Q: What does transition-state theory on r2SCAN+rVV10 give for the reaction Co(CO)2* + H2 → CoH(CO)2* + H* (with that H on an atom that held the fragment) on amorphous Al₂O₃ surface with an OH density of 7.2 nm⁻² and chemisorbed O-Co(CO)₂* formed when CoCp(CO)2 reacts at O-H* and releases CpH (1.11 nm² cell, gas at 10 Pa) (remark: not checked against measurements; one patch of a glass that a learned potential made; the slab has a lower form; with estimated vibrations)?
A: The log₁₀ of the Arrhenius prefactor for the surface reaction starting from the adsorbed state, in s⁻¹, at 250 °C is 10.8 and the log k (base 10, k in s⁻¹) for the surface reaction from the adsorbed state at 250 °C is 2.7.

Q: What does transition-state theory on optB88-vdW//r2SCAN+rVV10 give for the reaction CoCp2 → C10H9Co* + H* (by C-H scission; CoCp2 = bis(cyclopentadienyl)cobalt) at a full inhibitor layer of butanethiol (bound by BuSH → C4H9S* + ½ H2; 6.1 per nm²), less one molecule per cell, on Co(0001) (clean surface) (1.47 nm² cell, gas at 10 Pa) (remark: not checked against measurements; a higher saddle may lie on the way; an unconfirmed saddle; its electronic state is in doubt; with estimated vibrations)?
A: The Arrhenius activation energy referenced to the adsorbed state at 250 °C is 1.39 eV and the log k (base 10, k in s⁻¹) for the surface reaction from the adsorbed state at 250 °C is -2.2.

Q: What does transition-state theory on rev-vdW-DF2//r2SCAN+rVV10 give for the reaction Hf(NMe2)4 → C8H23HfN4* + H* (by C-H scission; Hf(NMe2)4 = tetrakis(dimethylamido)hafnium) at a full inhibitor layer of benzenethiol (bound by PhSH → C6H5S* + ½ H2; 2.0 per nm²), less one molecule per cell, on W(110) (clean surface) (1.48 nm² cell, gas at 10 Pa) (remark: not checked against measurements; assumes that the H is carried off; with estimated vibrations)?
A: The lg(r_net / s⁻¹) per site, competing pathways excluded, T = 150 °C is 4.1, the lg(r_net / s⁻¹) per site, competing pathways excluded, T = 250 °C is 4.1 and the lg(r_net / s⁻¹) per site, competing pathways excluded, T = 350 °C is 4.0.

Q: What does transition-state theory on r2SCAN+rVV10 give for the reaction OMe* + MoCl5 → Cl* + MoCl4(OMe) on (101) face of α-cristobalite (SiO₂) bearing 4.9 OCH₃ groups per square nanometer (1.63 nm² cell, gas at 10 Pa) (remark: this method missed its lab check on sticking probabilities; an approximate top, which may be no true saddle; with estimated vibrations)?
A: The lg(r_net / s⁻¹) per site, competing pathways excluded, T = 150 °C is -8.1, the lg(r_net / s⁻¹) per site, competing pathways excluded, T = 250 °C is -7.0, the lg(r_net / s⁻¹) per site, competing pathways excluded, T = 350 °C is -6.2 and the lg(r_net / s⁻¹) per site, competing pathways excluded, T = 450 °C is -5.6.

Q: What does transition-state theory on optB88-vdW//r2SCAN+rVV10 give for the reaction C2H5S2* + H* → ethanedithiol at a full inhibitor layer of 1,2-ethanedithiol (bound by ethanedithiol + OH* → C2H5S2* + H2O; 3.3 per nm²) on a-HfO₂ with an OH site density of 6.7 sites/nm² (1.19 nm² cell) (remark: r2SCAN+rVV10 missed its lab check on layers' densities and losses; one patch of a glass that a learned potential made)?
A: The Arrhenius activation energy Ea,f of the forward step, T = 250 °C is 0.63 eV, the decadic logarithm of the rate constant for the forward step in s⁻¹ at 250 °C is 7.6, the log10(k_rev/s⁻¹) at 250 °C is 11.2, the Ea for desorption of the gaseous product (Arrhenius, 250 °C) is 1.13 eV and the decadic logarithm of the rate constant for release of the gaseous product from the surface in s⁻¹ at 250 °C is 6.2.

Task: estimate the r2SCAN+rVV10 result for the reaction Hf(NEtMe)4 → C12H31HfN4* + H* (by C-H scission; Hf(NEtMe)4 = tetrakis(ethylmethylamido)hafnium) on Ru(0001), with a full layer of H in fcc hollows (1.01 nm² cell) (remark: crowded by its periodic images).
Answer: net Bader charge of the reacting Ru atom at the TS 0.19 e, net Bader charge of the reacting C atom at the TS 0.69 e and net Bader charge of the reacting H atom at the TS -0.12 e

Q: What does transition-state theory on optB88-vdW//r2SCAN+rVV10 give for the reaction Ru(tmm)(CO)3 → Ru(tmm)(CO)3* (between the inhibitors; Ru(tmm)(CO)3 = tricarbonyl(trimethylenemethane)ruthenium) at a full inhibitor layer of pyridine (bound by pyridine → C5H4N* + ½ H2; 4.2 per nm²), less one molecule per cell, on bare Pt(111) (1.67 nm² cell, gas at 10 Pa) (remark: not checked against measurements; from a constrained structure, not a true saddle; the inhibitors move aside, over an unknown barrier; the top may be a constrained point on the way into the layer; with estimated vibrations)?
A: The lg(r_net / s⁻¹) per site, competing pathways excluded, T = 150 °C is -8.0, the lg(r_net / s⁻¹) per site, competing pathways excluded, T = 250 °C is -6.8 and the lg(r_net / s⁻¹) per site, competing pathways excluded, T = 350 °C is -5.9.

Q: What does transition-state theory on ωB97M-V//r2SCAN+rVV10 give for tricarbonyl(trimethylenemethane)ruthenium adsorbed on a full inhibitor layer of phenol (bound by phenol → C6H5O* + H*; 1.7 per nm²) on amorphous Si₃N₄ surface with 4.3 NH₂ nm⁻² and 4.3 NH nm⁻² (1.16 nm² cell) (remark: not checked against measurements; one patch of a glass that a learned potential made; the slab has a lower form; with estimated vibrations)?
A: The activation energy for molecular desorption from the Arrhenius equation at 250 °C is 0.73 eV, the common logarithm of k_des in s⁻¹ for the molecularly adsorbed species leaving intact at 150 °C is 8.8, the common logarithm of k_des in s⁻¹ for the molecularly adsorbed species leaving intact at 250 °C is 10.5 and the common logarithm of k_des in s⁻¹ for the molecularly adsorbed species leaving intact at 350 °C is 11.6.

Task: estimate the optB88-vdW//r2SCAN+rVV10 result for the reaction O-H* + Zr(NMe2)4 → O-Zr(NMe2)3* + HNMe2 (with further changes of bonds; Zr(NMe2)4 = tetrakis(dimethylamido)zirconium) on TiN(111), with a full layer of O in the places of the next N, and H on one O in three (0.93 nm² cell) (remark: not checked against measurements; other bonds change too).
Answer: reaction energy including product desorption, relative to the separated reactants -3.32 eV

Q: What does transition-state theory on optB88-vdW//r2SCAN+rVV10 give for the reaction Ru(chd)(CO)3 → Ru(CO)3* + chd* (Ru(chd)(CO)3 = tricarbonyl(1,3-cyclohexadiene)ruthenium) at a full inhibitor layer of acetylacetone (enol) (bound by Hacac → C5H7O2* + ½ H2; 2.7 per nm²), less one molecule per cell, on Cu(111) (clean surface) (1.48 nm² cell, gas at 10 Pa) (remark: not checked against measurements; a by-product's leaving isn't counted; a higher saddle may lie on the way; the inhibitors move aside, over an unknown barrier; the product can fall back, so it assumes a further step that takes 1 s; with estimated vibrations)?
A: The lg(r_net / s⁻¹) per site, competing pathways excluded, T = 150 °C is -1.5, the lg(r_net / s⁻¹) per site, competing pathways excluded, T = 250 °C is -3.5 and the lg(r_net / s⁻¹) per site, competing pathways excluded, T = 350 °C is -5.0.

Task: estimate the transition-state theory on optB88-vdW//r2SCAN+rVV10 result for the reaction Si-H* + HfCp(NMe2)3 → Si-NMe2* + HfH(C5H5)(NMe2)2 (HfCp(NMe2)3 = (cyclopentadienyl)tris(dimethylamido)hafnium) on H-terminated 4H-SiC(0001) (one H per surface Si atom) (0.98 nm² cell, gas at 10 Pa) (remark: r2SCAN+rVV10 missed its lab check on sticking probabilities; on the hexagonally stacked one of this polytype's two terraces; with estimated vibrations).
Answer: lg(r_net / s⁻¹) per site, competing pathways excluded, T = 150 °C -30.7, lg(r_net / s⁻¹) per site, competing pathways excluded, T = 250 °C -25.7, lg(r_net / s⁻¹) per site, competing pathways excluded, T = 350 °C -22.2 and lg(r_net / s⁻¹) per site, competing pathways excluded, T = 450 °C -19.7

Q: What does transition-state theory on r2SCAN+rVV10 give for bis(ethylcyclopentadienyl)ruthenium adsorbed on a full inhibitor layer of 3-hexyne (bound by hexyne + H* → C6H11*; 2.8 per nm²), less one molecule per cell, on Cu native-oxide surrogate, Cu₂O(100) with 5.6 bridging OH per square nanometer (1.43 nm² cell) (remark: not checked against measurements; with estimated vibrations)?
A: The activation energy for molecular desorption from the Arrhenius equation at 250 °C is 0.98 eV, the log10 of the pre-exponential factor for molecular desorption in s⁻¹ at 250 °C is 18.2, the common logarithm of k_des in s⁻¹ for the molecularly adsorbed species leaving intact at 150 °C is 6.6, the common logarithm of k_des in s⁻¹ for the molecularly adsorbed species leaving intact at 250 °C is 8.8 and the common logarithm of k_des in s⁻¹ for the molecularly adsorbed species leaving intact at 350 °C is 10.3.

Task: estimate the HSE06-D3(BJ)//r2SCAN+rVV10 result for the reaction MoO2Br* + H2 → MoHO2* + HBr on hydroxylated monoclinic ZrO2(-111), with 4.5 bridging OH per nm², carrying the product of O-H* + MoO2Br2 → O-MoO2Br* + HBr (1.33 nm² cell) (remark: not checked against measurements; the adsorbed and transition states count from slightly different forms of the surface; the reference surface relaxed to a lower form).
Answer: ETS − EIS, with the adsorbed state as initial state (IS) 1.62 eV

Q: What does optB88-vdW//r2SCAN+rVV10 give for tetrakis(ethylmethylamido)hafnium adsorbed on Si(100)-(2×1) surface with one OH and one H per dimer and all OH groups aligned on one side of the row (1.18 nm² cell) (remark: not checked against measurements; crowded by its periodic images)?
A: The ΔE_ads for the molecularly adsorbed state (negative = stable) is -1.50 eV.

Task: estimate the optB88-vdW//r2SCAN+rVV10 result for the reaction Ru(tmm)(CO)3 → Ru(tmm)(CO)2* + CO (Ru(tmm)(CO)3 = tricarbonyl(trimethylenemethane)ruthenium) at a full inhibitor layer of butylphosphonic acid (bound by BuPO3H2 + OH* → PC4H10O3* + H2O; 3.4 per nm²) on amorphous MoO₃ slab with a surface OH density of 4.1 per nm², modeling the native oxide on molybdenum (1.46 nm² cell) (remark: not checked against measurements; from a constrained structure, not a true saddle; one patch of a glass that a learned potential made).
Answer: ΔE‡ relative to the separated reactants 1.52 eV, ETS − EIS, with the adsorbed state as initial state (IS) 2.24 eV and shift of the transition-state energy by the inhibitor, inhibited less uninhibited surface, each at its best site 1.04 eV